Calculated properties

With HISS, we obtain for Sn₅SSe₃Te (space group R3m) ([0001] axis strained by +1.5%, remaining dimensions unchanged) (remark: doubtful: a control may not isolate what it is meant to, or may not be quite as described) a computed VBM–CBM gap of 0.36 eV.